Computed values

ωB97M-V//PBE0-D3(BJ) gives gaseous Cr(PF3)4 an energy of the quintet relative to the singlet of 23.2 kJ/mol and a singlet–triplet splitting, ET − ES of 38.7 kJ/mol.

ωB97M(2)//PBE0-D3(BJ) predicts that gaseous [MoEt4]2 (remark: a ground state's spin is unsure) has an energy of the quintet relative to the singlet of 0.2 kJ/mol.

r2SCAN-D4//PBE0-D3(BJ) predicts that gaseous Co(OAc)3 has an energy of the quintet relative to the singlet of 73.8 kJ/mol and a singlet–triplet splitting, ET − ES of 58.8 kJ/mol.

PBE0-D3(BJ) predicts that gaseous [NiI2]2 (remark: a ground state's spin is unsure) has an energy of the quintet relative to the singlet of 6.2 kJ/mol.

PBE0-D3(BJ)//ωB97X-D3(BJ) gives gaseous RuCl4 (remark: a ground state's spin is unsure) an energy of the quintet relative to the singlet of 6.1 kJ/mol and an E(triplet) − E(singlet) of 22.0 kJ/mol.